Calculations on triclinic C₂₄H₂₀N₂O₁₂ [P1̄, no. 2] with r²SCAN+rVV10 yield a nitrogen electric field gradient (V_zz) of 2.98 ×10²¹ V/m², an asymmetry parameter η of the N EFG tensor of 0.21, an unsigned quadrupole coupling constant (QCC) of N of 1.47 MHz and a highest N NQR frequency of 1.18 MHz.
With DFT (r2SCAN), we obtain for tetragonal In₆IrBa [P4/mmm, no. 123] an average volume per atom of 26 Å³ per atom.
Calculations on Mg3Cd(CO3)4 [R32] with DFT (r2SCAN) yield a formation energy from the elements of -2.0 eV atom⁻¹.
With r²SCAN+rVV10, we obtain for cubic LuKRb₂Cl₆ [Fm3̄m, no. 225] an average volume per atom of 32 Å³ per atom.
With DFT (r2SCAN), we obtain for tetragonal Ni₂NdAs₂ [I4/mmm, no. 139] (remark: metallic, and in good metals electrons carry most of the heat) a Pugh's ratio B/G of 2.07, a longitudinal sound velocity v_L of 4.82 km/s, a transverse elastic wave velocity v_t of 2.62 km/s, a mean acoustic wave velocity of 2.92 km/s, a T_D of 340 K and a glass limit of κ_lat of 0.86 W/(m K).
Calculations on monoclinic AlZn₂AsO₆ [C2/c, no. 15] with DFT (r2SCAN) yield a Pugh's ratio B/G of 2.61, a longitudinal sound velocity v_L of 7.13 km/s, a transverse elastic wave velocity v_t of 3.59 km/s, a mean acoustic wave velocity of 4.02 km/s, a T_D of 554 K and a glass limit of κ_lat of 1.7 W/(m K).
With DFT (r2SCAN), we obtain for rhombohedral Zr₃La₅N₈ [R3̄m, no. 166] a N 2p electron count per atom (filled states) of 4.0 and an occupied N 2p band center relative to the Fermi level of -3.18 eV.
Calculations on Mg2RhZn [Cmcm] with DFT (r2SCAN) yield a PDOS(E_F) of rhodium 4d orbitals per eV per atom of Rh of 0.26 and a PDOS(E_F) of zinc 3d orbitals per eV per atom of Zn of 0.005.